Simulation summary

At the BEEF-vdW on rescaled rev-vdW-DF2 geometries level, a substitutional Co atom in the top layer of Ru(0001) (remark: the same calculation in rev-vdW-DF2 missed its lab check on pure metals) shows an energy change on replacing one Ru with Co (solid Ru and ferromagnetic solid Co reservoirs) of 0.16 eV.
According to RPBE on rescaled rev-vdW-DF2 geometries, As substituting for one Si atom at a depth of 4.6 Å in Si-terminated NiSi$_{2}$(111) (remark: the same calculation in rev-vdW-DF2 missed its lab check on pure metals) has a substitutional incorporation energy (As source: gaseous AsH$_{3}$ minus 3/2 H$_{2}$, Si sink: crystalline Si) of 0.46 eV.
According to BEEF-vdW on rescaled rev-vdW-DF2 geometries, Cl in place of one Mo atom 2.1 Å below the Mo(110) surface (remark: the same calculation in rev-vdW-DF2 missed its lab check on pure metals) has a ΔE for host + HCl(g) → host with Cl replacing one Mo + ½ H$_{2}$(g) + Mo(s) of 3.98 eV and a segregation energy relative to the equivalent site 4.4 Å below the surface (negative if this site is favored) of 0.06 eV.
At the BEEF-vdW on rescaled rev-vdW-DF2 geometries level, a substitutional Ta atom in the top layer of Ir(100) (remark: the same calculation in rev-vdW-DF2 missed its lab check on pure metals; the real surface reconstructs, unlike this one) shows an E$_{sub}$ (Ta replacing Ir, solid Ta and Ir as references) of -1.46 eV and a segregation energy relative to the equivalent site 3.8 Å below the surface (negative if this site is favored) of 0.45 eV.
According to BEEF-vdW on rescaled rev-vdW-DF2 geometries, substitutional F at a site 1.8 Å below the Cu(100) surface (remark: the same calculation in rev-vdW-DF2 missed its lab check on pure metals; metastable, as the impurity lies over 1 eV lower away from the site) has a ΔE for host + HF(g) → host with F replacing one Cu + ½ H$_{2}$(g) + Cu(s) of 1.66 eV and a segregation energy relative to the equivalent site 5.4 Å below the surface (negative if this site is favored) of -0.04 eV.
At the RPBE on rescaled rev-vdW-DF2 geometries level, the C54-TiSi$_{2}$(111) slab with one P atom substituted at the Ti site 1.8 Å below its Si-terminated surface (lattice parameters a < b < c, P moves off the lattice site on relaxation) (remark: the same calculation in rev-vdW-DF2 missed its lab check on pure metals; the clean surface is partly reconstructed; metastable, as the impurity lies lower away from the site) shows a substitutional incorporation energy (P source: gaseous PH$_{3}$ minus 3/2 H$_{2}$, Ti sink: crystalline Ti) of 3.27 eV and a segregation energy relative to the equivalent site 4.7 Å below the surface (negative if this site is favored) of -0.74 eV.
According to r2SCAN+rVV10 on rescaled rev-vdW-DF2 geometries, I in place of one W atom 5.1 Å below the Si-terminated tetragonal WSi2(112) surface (remark: the same calculation in rev-vdW-DF2 missed its lab check on pure metals; metastable, as a structure with a displaced host atom lies lower) has a ΔE for host + HI(g) → host with I replacing one W + ½ H$_{2}$(g) + W(s) of 8.16 eV.
According to r2SCAN+rVV10 on rescaled rev-vdW-DF2 geometries, Mg in place of one Sc atom 4.9 Å below the Al/Sc-terminated Al3Sc(111) surface (remark: the same calculation in rev-vdW-DF2 missed its lab check on pure metals) has an E$_{sub}$ (Mg replacing Sc, solid Mg and Sc as references) of 2.26 eV.
At the r2SCAN+rVV10 on rescaled rev-vdW-DF2 geometries level, Sn in place of one Al atom 5.8 Å below the Al-terminated RuAl(100) surface (remark: the same calculation in rev-vdW-DF2 missed its lab check on pure metals) shows a substitutional energy of Sn at the Al site (reference states: crystalline α-Sn and Al) of 1.33 eV.
According to rev-vdW-DF2, Al in place of one Si atom in the top plane of the Si-terminated hexagonal MoSi2(10-11) surface (remark: this method missed its lab check on pure metals) has an E$_{sub}$ (Al replacing Si, solid Al and Si as references) of 0.13 eV and a segregation energy relative to the equivalent site 4.5 Å below the surface (negative if this site is favored) of 0.06 eV.
At the r²SCAN level, Ru-site Ir in amorphous Ru$_{50}$Zr$_{50}$ (site-averaged) (remark: not checked against measurements; a learned potential made the glass) shows an E$_{sub}$ with μ_Ir and μ_Ru set to the bulk elements of -0.98 eV.
At the r2SCAN+rVV10 on rescaled rev-vdW-DF2 geometries level, Cu in place of one Ni atom in the top plane of the ferromagnetic Ni(111) surface (remark: the same calculation in rev-vdW-DF2 missed its lab check on pure metals) shows an E$_{sub}$ (Cu from Cu(s), Ni to FM Ni(s)) of -0.01 eV and a segregation energy relative to the equivalent site 4.0 Å below the surface (negative if this site is favored) of -0.26 eV.